Calculated properties

Formula & Space group & System & Method & Computed minimum direct band gap [eV] \\
\hline
NaKF2 & R-3m, rhombohedral & shear strain of +2.25% between the [11-20] and [0001] directions & WC & 6.165 \\